First-principles data

When a Si dangling bond (backed by three Si, a centre of the Pb family) with added F near the interface of SiO2 on a Si(110) substrate (0.8 Å into the Si from interface 2) is calculated with r2SCAN meta-GGA (remark: one site in one model; shallow levels aren't counted; a lower structure may be missing), the charge state stable for all Fermi levels in the Si band gap is 0.00 e.